DFT results

Cu2O (Pn-3m), Co on Cu's site
functional: r2SCAN with HSE06 band edges
remark: such peaks were too low in GaN; this method missed its lab check on levels
emission peak if radiative (electron capture at charge +1): 1.18 eV

2H-molybdenum(IV) sulfide (P63/mmc), Cl on the S site (Cl_S)
functional: r2SCAN+rVV10 with HSE06 band edges
remark: such peaks were too low in GaN; this method missed its lab check on levels
emission peak if radiative (hole capture at charge 0): 0.81 eV

ordered Ge0.25Si0.75 (P-4m2), Er atom occupying a Ge lattice site, ordered alloy
functional: r2SCAN with HSE06 band edges
remark: such peaks were too low in GaN; this method missed its lab check on levels
emission peak if radiative (electron capture at charge 0): 0.62 eV

h-BN (P63/mmc), Ta on B's site
functional: r2SCAN+rVV10 with HSE06 band edges
remark: such peaks were too low in GaN
emission peak if radiative (hole capture at charge 0): 2.53 eV

ordered Hf0.5Zr0.5O2 (P21), Cu on the Hf site (Cu_Hf), ordered alloy
functional: r2SCAN with HSE06 band edges
remark: such peaks were too low in GaN; this method missed its lab check on levels
emission peak if radiative (electron capture at charge -1): 3.04 eV

2H-MoSe2 (P63/mmc), Ge on Mo's site
functional: r2SCAN+rVV10 with HSE06 band edges
remark: such peaks were too low in GaN
emission peak if radiative (electron capture at charge 0): 0.86 eV

LiNbO3-type lithium metatantalate, H on the O site (H_O)
functional: r2SCAN with HSE06 band edges + a polaron self-interaction correction
remark: such peaks were too low in GaN; this method missed its lab check on levels
emission peak if radiative (hole capture at charge 0): 3.88 eV

zinc-blende gallium(III) arsenide, Zr on the Ga site (Zr_Ga)
functional: r2SCAN with HSE06 band edges
remark: such peaks were too low in GaN; this method missed its lab check on levels
emission peak if radiative (hole capture at charge 0): 0.96 eV

magnesium aluminum oxide spinel, Ge on the Mg site (Ge_Mg)
functional: r2SCAN with HSE06 band edges
remark: such peaks were too low in GaN
emission peak if radiative (hole capture at charge 0): 3.04 eV

zinc-blende aluminium arsenide, Pd on the Al site (Pd_Al)
functional: r2SCAN with HSE06 band edges
remark: such peaks were too low in GaN
emission peak if radiative (electron capture at charge 0): 0.98 eV

alpha-gallia (R-3c), Gd on the Ga site (Gd_Ga)
functional: r2SCAN with HSE06 band edges + a polaron self-interaction correction
remark: such peaks were too low in GaN
emission peak if radiative (electron capture at charge +1): 2.46 eV

paratellurite (tellurium(IV) oxide), Mo on the Te site (Mo_Te)
functional: r2SCAN with HSE06 band edges
remark: such peaks were too low in GaN
emission peak if radiative (electron capture at charge +1): 1.18 eV

calcium difluoride (Fm-3m), Na on the Ca site (Na_Ca)
functional: r2SCAN with HSE06 band edges + a polaron self-interaction correction
remark: such peaks were too low in GaN; this method missed its lab check on levels
emission peak if radiative (electron capture at charge 0): 3.86 eV

hexagonal lanthanum(III) oxide, Ni on the La site (Ni_La)
functional: r2SCAN with HSE06 band edges
remark: such peaks were too low in GaN; this method missed its lab check on levels
emission peak if radiative (hole capture at charge -2): 2.10 eV

zinc-blende GeSi (F-43m), interstitial H
functional: r2SCAN with HSE06 band edges
remark: such peaks were too low in GaN
emission peak if radiative (hole capture at charge 0): 0.70 eV

anatase (titania), Mn on the Ti site (Mn_Ti)
functional: r2SCAN with HSE06 band edges
remark: such peaks were too low in GaN; this method missed its lab check on levels
emission peak if radiative (hole capture at charge -1): 1.93 eV

2H-tungsten disulphide, Cu on the W site (Cu_W)
functional: r2SCAN+rVV10 with HSE06 band edges
remark: a lower state may be missing; such peaks were too low in GaN; this method missed its lab check on levels
emission peak if radiative (hole capture at charge -2): 1.14 eV

alpha-Si3N4 (P31c), Bi on Si's site, on the 6c site with 4 N neighbours at a mean 1.74 Å
functional: r2SCAN with HSE06 band edges + a polaron self-interaction correction
remark: a charge may not be stable; such peaks were too low in GaN; this method missed its lab check on levels
emission peak if radiative (electron capture at charge 0): 2.70 eV

ordered Sc0.125Al0.875N (Cm), Ru on the Sc site (Ru_Sc), ordered alloy
functional: r2SCAN with HSE06 band edges
remark: such peaks were too low in GaN
emission peak if radiative (hole capture at charge 0): 2.53 eV

ordered PbZr0.5Ti0.5O3 (R3m), C interstitial defect (C_i)
functional: r2SCAN with HSE06 band edges
remark: a lower state may be missing; such peaks were too low in GaN
emission peak if radiative (hole capture at charge -2): 1.76 eV

tetragonal lead titanium oxide, As on the O site (As_O), lattice site of multiplicity 1 and Wyckoff letter b, bonded to 1 Ti, bond lengths averaging 1.76 Å
functional: r2SCAN with HSE06 band edges
remark: a charge may not be stable; such peaks were too low in GaN; this method missed its lab check on levels
emission peak if radiative (electron capture at charge 0): 1.02 eV

wurtzite cadmium(II) selenide (P63mc), Sn on the Se site (Sn_Se)
functional: r2SCAN+rVV10 with HSE06 band edges
remark: such peaks were too low in GaN
emission peak if radiative (hole capture at charge 0): 0.62 eV

rock-salt magnesia, Ba on the Mg site (Ba_Mg)
functional: r2SCAN with HSE06 band edges + a polaron self-interaction correction
remark: such peaks were too low in GaN
emission peak if radiative (electron capture at charge +1): 4.26 eV

ordered In0.125Al0.875N (Cm), Zr on the Al site (Zr_Al), atomically ordered alloy, substitution at the 4b Wyckoff site, 4 neighbouring N atoms, average site–N distance 1.90 Å
functional: r2SCAN with HSE06 band edges + a polaron self-interaction correction
remark: such peaks were too low in GaN; this method missed its lab check on levels
emission peak if radiative (hole capture at charge 0): 3.11 eV

monoclinic zirconium oxide (P21/c), N on the O site (N_O), substitutional on Wyckoff letter e (multiplicity 4), CN(Zr) = 3, CN(O) = 1, overall mean neighbour distance 2.21 Å
functional: r2SCAN with HSE06 band edges
remark: such peaks were too low in GaN; this method missed its lab check on levels
emission peak if radiative (electron capture at charge 0): 2.18 eV

BiSbTe3 (P2/m), Ta on the Bi site (Ta_Bi), ordered alloy
functional: r2SCAN+rVV10 with HSE06 band edges
remark: an unsure finite-size correction; a charge may not be stable; such peaks were too low in GaN; this method missed its lab check on levels
emission peak if radiative (hole capture at charge +1): 0.34 eV

ordered Mg0.125Zn0.875Se (F-43m), Ti on the Mg site (Ti_Mg), ordered alloy
functional: r2SCAN with HSE06 band edges
remark: such peaks were too low in GaN; this method missed its lab check on levels
emission peak if radiative (hole capture at charge 0): 1.37 eV

cubic boron monophosphide, Ru on the B site (Ru_B)
functional: r2SCAN with HSE06 band edges
remark: such peaks were too low in GaN
emission peak if radiative (hole capture at charge 0): 0.98 eV

tungstic oxide (P21/c), Sb on the W site (Sb_W)
functional: r2SCAN with HSE06 band edges
remark: such peaks were too low in GaN; this method missed its lab check on levels
emission peak if radiative (electron capture at charge 0): 0.86 eV

AlSb (F-43m), interstitial P
functional: r2SCAN+rVV10 with HSE06 band edges
remark: a lower state may be missing; a charge may not be stable; such peaks were too low in GaN
emission peak if radiative (electron capture at charge 0): 0.83 eV

bromellite (beryllia), In on the Be site (In_Be)
functional: r2SCAN with HSE06 band edges
remark: such peaks were too low in GaN; this method missed its lab check on levels
emission peak if radiative (hole capture at charge 0): 5.18 eV

α-aluminum trifluoride, Zn interstitial defect (Zn_i)
functional: r2SCAN with HSE06 band edges
remark: a lower state may be missing; an unsure finite-size correction; such peaks were too low in GaN
emission peak if radiative (hole capture at charge +1): 4.38 eV